Task: estimate the r²SCAN+U result for Cs₂Cu₃TiF₁₂ (#14).
Answer: enthalpy of formation -2.71 eV per atom

Q: What does r²SCAN+rVV10 give for C₁₆H₁₂FIO₃S (#2)?
A: The mean atoms-in-molecules (AIM) charge on C is 0.06 e, the mean atoms-in-molecules (AIM) charge on H is 0.08 e, the mean atoms-in-molecules (AIM) charge on O is -1.31 e, the mean atoms-in-molecules (AIM) charge on S is 2.70 e, the mean atoms-in-molecules (AIM) charge on I is 0.08 e and the mean atoms-in-molecules (AIM) charge on F is -0.69 e.

Q: What does r2SCAN give for Pd₅Cu₂Bi (#139)?
A: The bare conduction-electron plasma energy Ep is 4.18 eV, the lowest unscreened intraband plasma energy over electric-field directions is 4.04 eV, the plasmonic FOM (−Re ε/Im ε) at 633 nm is 0.31, the solar-weighted absorptance of an optically thick sample is 36 %, the visible light transmission (VLT) through a 10 nm film is 20 % and the spectral width of the hyperbolic regime is 0.00 eV.

Q: What does r²SCAN+rVV10 give for Sn₅SbSe₄ (#87)?
A: The interband imaginary permittivity ε″ at 3 eV is 18 and the interband imaginary permittivity ε″ at 5 eV is 3.7.